MgNi (P63/mmc, hexagonal), neutral Mg-on-Ni antisite defect, supercell size: 36 atoms / r2SCAN+rVV10 / density of states within about 0.4 eV of the Fermi level 0.664 states/eV per atom
BaAg2Ge2 (Fmmm, orthorhombic) / r²SCAN / lattice constant a 6.546 Å / lattice constant b 6.541 Å / lattice constant c 10.74 Å / density 7.198 g/cm³ / mean distance to the nearest neighbour 2.791 Å / mean distance from Ge to its 5 nearest neighbours 2.678 Å
Rb5CoTeO2 (P4/mmm, tetragonal), Ca-on-Rb substitution (10-fold site), substituted fraction x = 1/20 / HSE / substitution energy 0.04 eV
Zr6AlAs2 (P-62m, hexagonal) / PET-OMat-S (machine-learned potential) / elastic constant C44 63.11 GPa / Poisson's ratio (Hill average) 0.303 / longitudinal speed of sound in a polycrystal 5.276 km/s / transverse speed of sound in a polycrystal 2.807 km/s / elastic Debye temperature 341.4 K
Al5GaSe6 (Cm) / rev-vdW-DF2 / volume 25.0 Å³/atom
BaIn2Te4 (P4/nbm, tetragonal), (1 0 1) face, d_slab = 13.6 Å / vdW-DF3-opt2 / ionization potential 5.41 eV
ZnPS3, Ag-on-Zn substitution in a sheet, substituted fraction x = 1/6 / GGA-PBEsol / work function 5.85 eV
TaWSe4 (Pmma, orthorhombic), freestanding sheet, 2-layer slab / DFT-LDA / density of states within about 0.2 eV of the Fermi level 0.521 states/eV per atom